Calculated properties

Calculations on orthorhombic ditungsten carbide (010) deposited on rhombohedral MgPdF6(01-12) with r2SCAN+rVV10 yield a shortest distance across of 2.02 Å and an interface dipole of -3.23 eV. With r2SCAN+rVV10 with HSE06 band edges, we obtain for P63/mmc BaAgP(0001) on Fm-3m BaF2(111) a valence offset (film less substrate) of 7.69 eV and a conduction offset (film less substrate) of -0.414 eV. Calculations on the alumina/IrMo interface with DFT-r2SCAN (remark: a learned potential made the glass; this method failed a lab check: effective work function on HfO₂) yield an effective work function of 4.35 eV. With r2SCAN with HSE06 band edges, we obtain for Hf3Si2 on ZnTe(110) (remark: this method failed a lab check: a barrier's change between two contacts on one III–V crystal; this method failed a lab check: a barrier's change between two nitrides or other such compounds on Si or Ge) an electron barrier of 0.903 eV and a hole barrier of 1.06 eV. Calculations on the silica/GaOs interface with r2SCAN with HSE06 band edges (remark: a learned potential made the glass; doubtful) yield a hole barrier of 5.18 eV. With r2SCAN+rVV10, we obtain for fcc palladium(100) deposited on tetragonal Sr2Nb5O9(001) a work of separation of 2.18 J/m², a shortest distance across of 2.41 Å and a contact potential of 2.23 eV. Calculations on the Al0.1875Ga0.8125As0.625P0.375/InAlP (In fraction 0.5625) interface, strained to GaAs (001) with HSE06 + SOC yield an electron barrier from the first layer into the second of -0.0890 eV, a hole barrier from the first layer into the second of 0.472 eV, a calculated first layer's gap of 1.82 eV and a calculated second layer's gap of 2.20 eV. Calculations on cubic cesium tellurium chloride (100) deposited on tetragonal Ca4Sb2O(001) with r2SCAN+rVV10 yield a work of separation of 0.186 J/m², a shortest distance across of 2.95 Å and an interface dipole of -1.06 eV. With DFT-r2SCAN, we obtain for the silica/iron interface (remark: a learned potential made the glass) an effective work function of 4.16 eV, a work function of the parted electrode of 3.96 eV and a unrelaxed work of separation of 1.77 J/m². With r2SCAN+rVV10, we obtain for cubic silicon(111) deposited on rhombohedral antimony telluride (0001) a work of separation of 0.812 J/m², a shortest distance across of 2.60 Å and an interface dipole of 0.399 eV. With DFT-r2SCAN, we obtain for monoclinic Ni5O6 [#12] a formation energy of -1.10 eV/atom. With r2SCAN+rVV10, we obtain for bcc niobium(110) deposited on L-Mg2NF(001), lattice match 4 a shortest distance across of 2.15 Å and an interface dipole of 2.21 eV. Calculations on cubic calcium oxide (100)/cubic tin telluride (100) with r2SCAN+rVV10 with HSE06 band edges yield a valence offset (film less substrate) of -2.13 eV and a conduction offset (film less substrate) of 2.92 eV. Calculations on rhombohedral nickel titanate (0001) deposited on trigonal BaMg2P2(0001) with r2SCAN+rVV10 yield a work of separation of 1.72 J/m², a shortest distance across of 1.99 Å and an interface dipole of -0.265 eV. Calculations on tetragonal titanium trialuminide (112) deposited on cubic aluminum phosphide (110) with r2SCAN+rVV10 yield a shortest distance across of 2.44 Å and an interface dipole of -0.441 eV. With r2SCAN+rVV10 with HSE06 band edges, we obtain for R-3m PdCoO2(0001) on Ia-3 In2O3(100), fit 2 (remark: this method failed a lab check: a barrier's change between two metals on one substrate) an electron barrier of -0.0224 eV and a hole barrier of 2.63 eV. With HSE06 + SOC, we obtain for Zn0.1875Cd0.8125Se/Zn0.125Cd0.5Mg0.375S0.4375Se0.25Te0.3125 on Zn0.25Cd0.75Se(001) an electron barrier from the first layer into the second of 0.529 eV, a hole barrier from the first layer into the second of -0.0562 eV, a calculated first layer's gap of 1.49 eV and a calculated second layer's gap of 1.96 eV. Calculations on WTeS on TeO2 with r2SCAN+rVV10 yield a binding energy of 16.4 meV/Å², a spacing of 3.06 Å and an interface dipole of 0.0815 eV. With r2SCAN+rVV10 with HSE06 band edges, we obtain for trigonal MgAl2C2(0001)/rhombohedral RbLaSe2(0001) a valence offset (film less substrate) of -1.38 eV and a conduction offset (film less substrate) of -1.72 eV. With r2SCAN+rVV10 with HSE06 band edges, we obtain for monoclinic strontium pyroborate (001) covered by hexagonal scandium diboride (0001), lattice match 3 (remark: this method failed a lab check: a barrier's change between two metals on one substrate) an electron barrier of 3.66 eV and a hole barrier of 2.51 eV. With r2SCAN+rVV10, we obtain for cubic yttrium monoselenide (100) deposited on cubic lithium selenide (110) a shortest distance across of 2.63 Å and an interface dipole of 0.0425 eV. With DFT-r2SCAN, we obtain for the hafnium oxide/HfIn interface (remark: a learned potential made the glass; this method failed a lab check: effective work function on HfO₂) an effective work function of 3.72 eV. With r2SCAN+rVV10, we obtain for orthorhombic Zr2Se(010) deposited on hexagonal holmium(10-11), lattice match 3 a work of separation of 2.47 J/m², a shortest distance across of 2.72 Å and a contact potential of 0.457 eV. With DFT-r2SCAN, we obtain for orthorhombic Sr3In2Ge [#63] a shear modulus of 23 GPa and a Young's modulus of 56 GPa.